| Compound | System | Method | Remark | Initial-state Ga 1s binding-energy shift (relative to its element's mean in the defect-free film) [eV] | Initial-state Ga 1s binding-energy shift (relative to the same atom without the defect) [eV] |
|---|---|---|---|---|---|
| amorphous InGaZnO4 cooled from the melt at 3 K/ps | Ga atom (bonded to 4 O; 3.61 Å from the defect) at an O vacancy (charge +2; the missing O was bonded to 3 In; nearest metals In at 1.9 Å, In at 2.3 Å, In at 2.3 Å, Ga at 3.0 Å and Ga at 3.5 Å) | r²SCAN | not checked against measurements; a learned potential made the glass; without the cell's charged background, about 0.2 eV higher per unit of positive charge; with the core hole its sign may differ | -0.26 | 0.14 |